[PBEsol] NiAg₂In (P3m1), at p = 2 GPa: volume strain εV = -1.785 %